DFT results

gas-phase reaction between SiH₂I₂ and SiH₂ yielding the insertion product SiH₃SiHI₂ by r2SCAN-D4//ωB97X-D3(BJ) -> ΔH of reaction at 298 K -258.7 kJ/mol
gas-phase formation of HfClF₃ and AlCl₂F from HfF₄ and AlCl₃ via ligand exchange by ωB97M-V//ωB97X-D3(BJ) (remark: not checked against measurements) -> ΔH of reaction at 298 K -1.9 kJ/mol, ΔG of reaction at 100 °C and 1 bar -9.3 kJ/mol, ΔG of reaction at 200 °C and 1 bar -11.2 kJ/mol, ΔG of reaction at 300 °C and 1 bar -13.1 kJ/mol, ΔG of reaction at 400 °C and 1 bar -15.0 kJ/mol
gas-phase ligand exchange Ir(acac)(CO)2 + SiH(CH3)3 → IrH(CO)2 + Si(CH3)3(OC(CH3)(CHC(CH3)(O))), acac: acetylacetonate by r2SCAN-D4//ωB97X-D3(BJ) (remark: not checked against measurements) -> ΔH of reaction at 298 K 145.3 kJ/mol
gas-phase reaction Te(OiPr)2 + H2O → Te(OH)(OiPr) + iPrOH by ωB97M(2)//PBE0-D3(BJ) (remark: not checked against measurements) -> enthalpy change of the reaction at 298 K 16.1 kJ/mol
gas-phase reaction AlH2(CH3) → AlH(CH3) + H by r2SCAN+rVV10//PBE0-D3(BJ) (remark: not checked against measurements) -> molar reaction enthalpy at 298 K 337.7 kJ/mol
gas-phase reaction Hf(CH3)2Cp2 + SiCl(OSiH3)3 → Hf(CH3)Cp2Cl + Si(CH3)(OSiH3)3, second reactant: a molecular model of a chloride; surface modeled: silica by PW6B95-D3(BJ)//ωB97X-D3(BJ) (remark: not checked against measurements) -> ΔH of reaction at 298 K -120.2 kJ/mol
gas-phase reaction Hf(NMe2)4 + H2O → Hf(NMe2)3(OH) + HNMe2 by ωB97M(2)//PBE0-D3(BJ) (remark: not checked against measurements) -> enthalpy change of the reaction at 298 K -57.4 kJ/mol
gas-phase reaction cyclo[CH(CH2CH3)CH2CH2CH2CH2CH2] → cyclo[C(CHCH3)CH2CH2CH2CH2CH2] + H2 by r2SCAN+rVV10//PBE0-D3(BJ) (remark: not checked against measurements) -> molar reaction enthalpy at 298 K 116.8 kJ/mol
gas-phase abstraction Si(CH3)3(N(CH3)2) + CH3 → Si(CH2)(CH3)2(N(CH3)2) + CH4 by r2SCAN-D4//ωB97X-D3(BJ) -> ΔH of reaction at 298 K -16.6 kJ/mol
gas-phase reaction Al(Me-amd)(CH3)2 → Al(CH3NC(CH3)NCH2)(CH3)2 + H, Me-amd: N,N'-dimethylacetamidinate by r2SCAN+rVV10//PBE0-D3(BJ) (remark: not checked against measurements) -> molar reaction enthalpy at 298 K 341.9 kJ/mol
the gas-phase reaction CH3CH2OH + Si(OCH3)(OSiH3)3 → Si(OH)(OSiH3)3 + CH3CH2OCH3, second reactant: a molecular model of a methoxy group; surface modeled: silica by CCSD(T)//ωB97X-D3(BJ) (remark: not checked against measurements) -> ΔH of reaction at 298 K -17.7 kJ/mol
gas-phase reaction Hf(CH3O)3Cp + cyclo[CH2SiH2CH2SiH2] → Hf(CH2SiH2CH2SiH2OCH3)(CH3O)2Cp, second reactant: a molecular model of a carbosilane ring of two Si; surface modeled: a low-k organosilicate by PBE0-D3(BJ)//ωB97X-D3(BJ) (remark: not checked against measurements; the new group bends back onto the metal, which a surface may not allow; the bond is only partly broken in the product) -> ΔH of reaction at 298 K -52.0 kJ/mol